r2SCAN gives TiNiCu (space group I4mm) a density of states within about 0.2 eV of the Fermi energy of 0.422 states/eV per atom, a Fermi velocity averaged over the Fermi surface of 3.876 10⁵ m/s, a directionally averaged bare plasma frequency of 3.902 eV, an ω_p (basal plane) of 4.194 eV, a free-carrier plasma energy in the c direction of 3.242 eV and a bulk resistivity × MFP, directional mean of 14.10 10⁻¹⁶ Ω m².

rSCAN predicts that CaPdCu4 (space group F-43m) (on the lattice of CaPdAg4) has a density of states within about 0.2 eV of the Fermi energy of 0.340 states/eV per atom.

HISS gives 211 MAX phase vanadium aluminium carbide (-1% (101̄0) biaxial strain) a density of states within about 0.2 eV of the Fermi energy of 0.393 states/eV per atom, a total energy per atom referenced to zero strain of 2.451 meV atom⁻¹ and an average of the two in-plane principal stresses (tension taken as positive) of -3.866 GPa.

r2SCAN predicts that PdTa (space group P4/nmm) has a density of states within about 0.2 eV of the Fermi energy of 0.502 states/eV per atom, a Fermi velocity averaged over the Fermi surface of 4.784 10⁵ m/s, a directionally averaged bare plasma frequency of 4.940 eV, an ω_p (basal plane) of 5.447 eV, a free-carrier plasma energy in the c direction of 3.724 eV and a bulk resistivity × MFP, directional mean of 12.11 10⁻¹⁶ Ω m².

HSE06 gives ZrS (space group P4/nmm) a density of states within about 0.2 eV of the Fermi energy of 0.546 states/eV per atom.

rev-vdW-DF2 gives Zr₄GeC₂P (space group P6̄m2) a density of states within about 0.2 eV of the Fermi energy of 0.336 states/eV per atom.

r2SCAN+SOC predicts that CuAg₃ (space group I4/mmm) has a density of states within about 0.2 eV of the Fermi energy of 0.269 states/eV per atom and a Fermi velocity averaged over the Fermi surface of 13.20 10⁵ m/s.

LDA gives Nb₄B₂SnSe (space group P6̄m2) (constrained to the Nb₄B₂SnS lattice) a density of states within about 0.2 eV of the Fermi energy of 0.372 states/eV per atom.

r2SCAN predicts that Ni₂B (dinickel boride) (space group P6₃/mmc) (constrained to the Pt₂B lattice) has a density of states within about 0.2 eV of the Fermi energy of 0.637 states/eV per atom.

HISS gives AlCuTi (space group Imma) a density of states within about 0.2 eV of the Fermi energy of 0.334 states/eV per atom, a DOS spin polarization near E_F of 7.48 % and a highest spin magnetic moment among all atomic sites of 1.261 μ_B.

vdW-DF2 gives ZnAgIn₂ (space group P4mm) a density of states within about 0.2 eV of the Fermi energy of 0.518 states/eV per atom.

AM05 predicts that Zr2ZnC (space group P63/mmc) has a density of states within about 0.2 eV of the Fermi energy of 0.782 states/eV per atom.

LDA gives VTa₂ZrSi₂ (space group Cm) a density of states within about 0.2 eV of the Fermi energy of 0.752 states/eV per atom.

MVS gives Ni₅Sc (space group F4̄3m) (+1.6% (111) biaxial strain) a density of states within about 0.2 eV of the Fermi energy of 1.387 states/eV per atom.

PBEsol+D3 gives SrCd2Sn2 (space group I4/mmm) a density of states within about 0.2 eV of the Fermi energy of 0.432 states/eV per atom.

HISS gives TaHf₂N (space group Cmmm) (constrained to the Hf₂ZrN lattice) a density of states within about 0.2 eV of the Fermi energy of 0.356 states/eV per atom.

PBEsol predicts that TaTi₃CN₃ (space group P4/mmm) has a density of states within about 0.2 eV of the Fermi energy of 0.378 states/eV per atom, a modulus of rigidity (Hill average) of 210.1 GPa, an isotropic Young's modulus in the Voigt–Reuss–Hill (VRH) scheme of 514.5 GPa, an elastic constant C11 of 700.5 GPa, an elastic constant C12 of 118.0 GPa and an elastic constant C13 of 118.2 GPa.

N12 gives ordered WSi₀.₅Ge₀.₅ (space group P2/m) a density of states within about 0.2 eV of the Fermi energy of 0.695 states/eV per atom and a Fermi velocity averaged over the Fermi surface of 6.328 10⁵ m/s.

r2SCAN gives As3GaN4 (space group P-4m2) (remark: doubtful) a density of states within about 0.2 eV of the Fermi energy of 0.297 states/eV per atom.

PBEsol+SOC gives CuGePSe (space group R3m) a density of states within about 0.2 eV of the Fermi energy of 0.175 states/eV per atom and a Fermi velocity averaged over the Fermi surface of 3.991 10⁵ m/s.

r2SCAN+D3(BJ) predicts that La₂AsSe (space group P4/mmm) has a density of states within about 0.2 eV of the Fermi energy of 0.379 states/eV per atom and a Fermi velocity averaged over the Fermi surface of 6.830 10⁵ m/s.

HSE06 gives Ni₃RuY₂ (space group R3̄m) a density of states within about 0.2 eV of the Fermi energy of 0.632 states/eV per atom, a modulus of rigidity (Hill average) of 37.25 GPa, an isotropic Young's modulus in the Voigt–Reuss–Hill (VRH) scheme of 102.5 GPa, an elastic constant C11 of 188.9 GPa, an elastic constant C12 of 112.8 GPa and an elastic constant C13 of 107.7 GPa.

LDA predicts that AuCo₇ (space group Fm3̄m) has a density of states within about 0.2 eV of the Fermi energy of 1.206 states/eV per atom, a DOS spin polarization near E_F of -71.11 % and a highest spin magnetic moment among all atomic sites of 1.596 μ_B.

HSE06 gives CaCo2O6 (space group P-31m) (+0.75% uniaxial strain along [11-20]) (remark: doubtful: the cells may be in different spin or electronic states, so their differences needn't come from the stated change) a density of states within about 0.2 eV of the Fermi energy of 0.112 states/eV per atom, a highest spin magnetic moment among all atomic sites of 0.913 μ_B, a total energy per atom referenced to zero strain of -1.121 meV atom⁻¹ and a uniaxial stress σ (positive in tension) of 1.169 GPa.